Calculated properties

reaction Ru(C6H6)(chd)* → Ru(cyclo[CH2CHCHCHCHCH])(C6H6)* + H* on Al-terminated RuAl(100) precovered with 1.9 CH3CH(CH2)CH3 per nm², 1.61 nm² cell, chd: 1,3-cyclohexadiene | optB88-vdW//rev-vdW-DF2 (remark: the same calculation in rev-vdW-DF2 missed its lab check on clean surfaces' barriers) | activation barrier from the adsorbed reactant 1.15 eV | energy of the transition state relative to the gas-phase reactant 0.17 eV
wurtzite AlN with Li on 12.5% of the cation sites and Hf on 25% of the cation sites, stress-free, one quasi-random Al30Hf12Li6N48 cell, uniform polarization reversal through the layered hexagonal structure | LDA (remark: not checked against measurements) | switching barrier 19.3 meV per formula unit | energy of the reversed state relative to the start, with the dopants left in place 4.3 meV per formula unit | spontaneous polarization (half the charge switched along c) 95.3 μC/cm²
amorphous In-Zn mixed oxide with a molar In-to-Zn ratio of 2:1, O atom (bonded to 3 In and 1 Zn at 1.93 to 2.30 Å), defect-free, melt-quenched sample 8 | r²SCAN (remark: such values missed their lab check; a learned potential made the glass) | quadrupole coupling C_Q of ¹⁷O -1.62 MHz | field-gradient asymmetry η 0.27
amorphous Ga-Zn oxide (Ga:Zn = 1:5), O atom (bonded to 1 Ga and 3 Zn; 3.49 Å from the defect) at interstitial H (charge -1; as a hydroxyl; nearest metals Zn at 2.5 Å, Zn at 2.5 Å, Zn at 2.8 Å, Zn at 2.9 Å and Ga at 3.0 Å) | HSE06 on r2SCAN geometries (remark: such values missed their lab check; a learned potential made the glass; metals trap two of the electrons, and in HSE06 such forms are almost never as stable as charge +1; includes a lasting rearrangement of the glass; the sign means little, as η is near 1) | quadrupole coupling C_Q of ¹⁷O -1.74 MHz
tetragonal (P42/nmc) HfO<sub>2</sub> co-doped with Al on 3.12% and Y on 3.12% of the cation sites, with compensating vacancies on 1.56% of the O sites, zero stress, one Hf<sub>30</sub>AlYO<sub>63</sub> special quasirandom structure (SQS) | r2SCAN+rVV10 (remark: not checked against measurements; the tetragonal cell is distorted, and is tetragonal only on average) | Hill bulk modulus 182 GPa | Hill shear modulus 63 GPa
CoAl (Pm-3m, no. 221), Br bound to the Al vacancy, Br adjacent to 8 Co and 6 Al | r²SCAN (remark: not checked against measurements; run without spin, though r2SCAN would give the crystal moments; the small cell strains the interstitial, raising its energy) | binding energy of interstitial Br to the vacancy (positive if they attract, without zero-point energy) 7.58 eV | binding energy of interstitial Br to the vacancy (positive if they attract, with zero-point energy) 7.62 eV
Al(111) (clean surface), ordered monolayer of the phosphonic acid C10H6F17O3P (R-PO(OH)2 → RPO3H* + ½ H2, R = 1H,1H,2H,2H-perfluorodecyl) | optB88-vdW on rev-vdW-DF2 geometries (remark: not checked against measurements; a thicker slab binds a little more weakly; a small difference, which magnifies errors) | reaction energy per added molecule (on going from 2.42 to 2.90 per nm², negative if favourable) -4.2 eV | reaction energy per added molecule (on going from 2.90 to 3.63 per nm², negative if favourable) -3.2 eV
wurtzite AlN (P63mc), Os on Al's site, charge -1, spin 1, about C3v symmetry, nucleus: Al with 4 N at 1.82 to 1.90 Å, 3.14 Å from the atom with the most spin, mean of 6 alike | r2SCAN on HSE06 geometries (remark: the isotropic part lacks core polarization) | isotropic ²⁷Al hyperfine coupling a 9.66 MHz | axial ²⁷Al hyperfine coupling b (A∥ = a + 2b) -0.71 MHz